Calculated properties

Q: What does DFT-r2SCAN give for carbon on the oxygen site with added hydrogen near the interface of a-HfO₂ on a-In₃GaZn₂O₈ (a-In₃GaZn₂O₈ side of interface 1, d = 0.5 Å) (remark: one site in one model; one charge is only metastable; the glass itself may hold the carrier; the same calculation in HSE06 missed its lab check)?
A: The trap energy E_T − E_V for the +2/+1 transition, with respect to the a-In₃GaZn₂O₈ valence band is 1.27 eV and the trap energy E_T − E_V for the +1/0 transition, with respect to the a-In₃GaZn₂O₈ valence band is 1.22 eV.

Q: What does DFT-r2SCAN give for oxygen vacancy with incorporated nitrogen near the interface between amorphous Al₂O₃ and the amorphous In₃GaZn₂O₈ beneath it (a-In₃GaZn₂O₈ side of interface 1, d = 2.6 Å) (remark: one site in one model; the glass itself may hold the carrier; the defect moves or rebonds away from this site; includes a wider rearrangement of the stack; an unsure charge correction; the same calculation in HSE06 missed its lab check)?
A: The trap energy E_T − E_V for the +5/+4 transition, with respect to the a-In₃GaZn₂O₈ valence band is 0.68 eV.